Computed values

HSE06 run on Zr₂Pd₂InSb in I4̄2d, cobalt dopant on a palladium site, 1/8 substitution finished: computed electronic gap between occupied and empty levels = 0.000 eV
r²SCAN+D4+SOC run on CsCdInP2 in C2/m, S substituting for P (3-fold site), 1 in 12 finished: energy of substitution = -0.76 eV
HSE06 run on ZrMnGe(001) surface in I4/mmm, film thickness 13.5 Å finished: electronic DOS in a window of about ±0.2 eV centered on the Fermi energy = 0.449 states/eV per atom, spin polarization near the Fermi level = -11.62 %, max. atomic spin moment ms = 3.967 μ_B
optB88-vdW run on NbWTi₄Si₂C₈ in Pm (remark: doubtful: it includes the strain energy of another functional's geometry) finished: formation energy = -0.12 eV/atom
PBEsol run on MgY₂O₄ in Imma, hafnium dopant on an yttrium site (6-fold site), 1/8 substitution finished: doped-site bond distance d_avg, averaged over the 6 nearest neighbours = 2.099 angstrom
r²SCAN run on LaCu₄Ga₆ in P6̄m2, silicon dopant on a gallium site (12-fold site), 1/18 substitution finished: electronic DOS in a window of about ±0.4 eV centered on the Fermi energy = 0.305 states/eV per atom
r²SCAN-L run on Pt₂S₂SeTe in P2/m, neutral vacant selenium site, periodic cell with 24 atoms finished: electronic DOS in a window of about ±0.4 eV centered on the Fermi energy = 0.343 states/eV per atom
HSE06 run on Hf2MoPtSi2 in Pmn21 finished: computed bandgap = 0.00 eV
PBEsol run on BaLaAu₄, thin film exposing the (112̄0) face, film thickness ~7 Å, plane indexed on the ordered lattice finished: work function Φ = 3.49 eV
r²SCAN run on L12 YbTl₃ finished: volume = 27.0 A^3/atom
HSE06 run on RhSn(101̄0) surface in P6₃/mmc, film thickness 10.1 Å (remark: doubtful: it includes the strain energy of another functional's geometry) finished: specific surface energy = 1.21 J/m2
r²SCAN run on Ni₄AuAl₃ in P4/mmm, zinc dopant on an aluminum site (site 1 of 3), 1/12 substitution finished: energy of substitution = 0.90 eV
r²SCAN run on In₆Te₄SeS₃ in P1 finished: D_calc = 5.984 g/cm³, mean nearest-neighbor separation = 2.750 angstrom, unit cell dimension a = 6.968 angstrom, lattice constant b = 8.104 angstrom, c-axis lattice parameter = 8.189 angstrom, avg. distance from S to its 5 NNs = 2.797 angstrom
r²SCAN run on Cs₂CaZn₂Se₃S in Cm (remark: doubtful) finished: hole effective mass (harmonic mean over directions) = 0.735 m_e
r²SCAN+rVV10 run on alpha-gallium sesquioxide(112̄0) surface in R3̄c, film thickness 10.0 Å finished: electron affinity χ = 5.25 eV [lab value: Ga2O3 (β): electron affinity 4 eV (bulk)]
HSEsol run on hexagonal close-packed aluminium finished: electronic DOS in a window of about ±0.2 eV centered on the Fermi energy = 0.366 states/eV per atom, ⟨vF⟩ = 16.56 10⁵ m/s
r²SCAN run on MgNb₂S₄(001) surface in Pnnm, film thickness 5.0 Å finished: electron affinity χ = 4.59 eV
OFR2 run on Ba2Co3O5 in Immm finished: magnetic moment per atom = 0.67 μB/atom
HISS run on ScTeI in Pmmn (remark: doubtful) finished: me* = 0.55 m_e
vdW-DF2 run on MnPdNiAu in I4̄m2, silver dopant on a nickel site, 1/8 substitution (remark: doubtful) finished: total magnetization of the cell = 0.333 μ_B
rVV10 run on bismuth thiobromide (BiSBr) in P2₁/m finished: computed bandgap = 1.17 eV [lab value: BiSBr (Pnma): optical gap 1.96 eV (optical absorption)]
PBEsol run on SrCuO₂(100) surface in Cmcm, film thickness 8.9 Å finished: specific surface energy = 1.02 J/m2
PBEsol run on CaCu₂As₂(112̄0) surface in P3̄m1, film thickness 6.0 Å finished: work function Φ = 4.28 eV
optB88-vdW run on AuAg₂Sn in I4̄m2, indium dopant on a silver site (site 1 of 2), 1/16 substitution finished: electronic DOS in a window of about ±0.4 eV centered on the Fermi energy = 0.343 states/eV per atom